HfO2 (Pca21), N on O's site next to Si on Hf's site, charge 0, spin 1/2, on the O site with 3 Hf at a mean 2.10 Å, about C1 symmetry, nucleus: O with 1 Si at 1.97 Å and 3 Hf at 2.14 to 2.30 Å, 2.64 Å from the atom with the most spin | r2SCAN on HSE06 geometries (remark: this charge is never the stable one; the electron may be partly the host's own) | ¹⁷O C_Q: -1.81 MHz | Voronoi spin population of the atom: 0.025 electrons
bixbyite In₂O₃, complex of substitutional N on the O site and substitutional Ga on the In site (N(O)–Ga(In)), charge 0, spin 1/2, on the In site with 6 O at a mean 2.19 Å, about C1 symmetry, nucleus: O with 3 In at 2.10 to 2.20 Å and 1 Ga at 2.25 Å, 2.69 Å from the atom with the most spin | r2SCAN on HSE06 geometries | ¹⁷O C_Q: -2.38 MHz | Voronoi spin population of the atom: 0.076 electrons